DFT results

| Compound | Space group | Case | Theory | Remark | Result |
|---|---|---|---|---|---|
| free-standing 2H-MoTe2 monolayer with H at the Te site | - | - | r2SCAN+rVV10 | not checked against measurements | neutral defect formation energy referenced to H2 gas and solid Te 1.98 eV |
| the reaction CHNH* → CNH* + H* on Ru/Si-terminated CsCl-type RuSi(110) | - | - | harmonic transition-state theory on rev-vdW-DF2 | this method missed its lab check on barriers | decadic logarithm of the forward rate coefficient in s⁻¹ at 200 °C 5.2; decadic logarithm of the forward rate coefficient in s⁻¹ at 300 °C 6.6; decadic logarithm of the forward rate coefficient in s⁻¹ at 400 °C 7.5; lg(k_rev/s⁻¹) at 300 °C, site-normalised, unit coverages 4.8 |
| O vacancy close to the interface between Al2O3 and 4H-SiC(0001) | - | 0.8 Å into the amorphous Al2O3 from interface 1, the Si face, (0001), of 4H-SiC against Al2O3, at a site bonded to 1 Al + 1 Si, Fermi level at the VBM of 4H-SiC, against O2 molecules | HISS | one site in one model; a lower structure may be missing; not checked against measurements | formation energy of the defect with charge q = +2 2.83 eV |
| beta-trisilicon tetranitride | - | Cd_Si center, N↑ − N↓ equivalent to 2 μB at q = 0 and 1 μB at q = -1 | HISS | the spin is unsure; such values missed their lab check | Eem^vert (e⁻ capture, initial q = 0) 4.58 eV; vertical photoionization energy for electron emission from charge state -1 6.29 eV; vertical emission energy for radiative hole capture at charge state -1 0.34 eV; E_abs for hole photoemission to the valence band from q = 0 (vertical) 2.04 eV |
| ethanethiol molecule adsorbed on the clean (110) surface of In0.5Ga0.5As | - | molecular adsorption, coverage 0.69 nm⁻² | rev-vdW-DF2//r2SCAN+rVV10 | the same calculation in r2SCAN+rVV10 missed its lab check; the alloy is an ordered stand-in | binding energy to the surface (negative if bound) -0.87 eV |
| Ru atom dissolved interstitially in amorphous Si4O5N2 | - | q = +1 e, averaged over the simulation cells | HSE06 on r2SCAN geometries | not checked against measurements; a learned potential made the glass | barrier to diffuse 10 Å from its lowest-energy site 1.90 eV |
| nickel monoaluminide | #221 | off-center O_Ni | PBEsol + defect scattering theory | not checked against measurements | specific residual resistivity (dilute limit) 11.8 μΩ cm per at.% |
| amorphous In-Ga-Zn oxide (In:Ga:Zn = 1:3:6) | - | O atom (bonded to 2 In and 1 Zn; 3.18 Å from the defect) at an O vacancy holding two H (charge +2; as one H on metal and a hydroxyl; the missing O was bonded to 1 Ga and 3 Zn; nearest metals Ga at 1.8 Å, Zn at 2.1 Å, Zn at 2.3 Å, Zn at 2.8 Å and Zn at 3.3 Å) | r2SCAN meta-GGA | such values missed their lab check; a learned potential made the glass; the structure isn't a minimum in HSE06 | ¹⁷O C_Q 5.98 MHz; electric-field-gradient (EFG) asymmetry η 0.27 |